Calculated properties

Task: estimate the transition-state theory on r2SCAN+rVV10 result for a single Ru adatom on Cu(111) with Bi in a quarter of its top layer (remark: not checked against measurements; the adatom is metastable, as it's lower once it enters or rearranges the surface; functionals disagree on its spin; the added element's arrangement is assumed; the prefactor is assumed, and may be tenfold off).
Answer: exchange rate per path with a surface atom at 25 °C 0.00065 s⁻¹, exchange rate per path with a surface atom at 100 °C 0.88 s⁻¹, exchange rate per path with a surface atom at 250 °C 3300 s⁻¹ and exchange rate per path with a surface atom at 400 °C 320000 s⁻¹